Simulation summary

Q: What does r²SCAN give for a Zn atom (bonded to 5 O; 2.61 Å from the defect) at interstitial H (charge -1; as a hydroxyl; nearest metals Ga at 2.2 Å, In at 2.5 Å, Zn at 2.6 Å, Ga at 2.7 Å and Ga at 2.8 Å) in InGaZnO4 (amorphous, quench rate = 3 K/ps) (remark: such values missed their lab check; a learned potential made the glass; it may ionize in a larger cell; metals trap two of the electrons, and in HSE06 such forms are almost never as stable as charge +1; includes a lasting rearrangement of the glass)?
A: The electric quadrupole interaction constant C_Q(⁶⁷Zn) is -25.7 MHz and the EFG asymmetry parameter η is 0.27.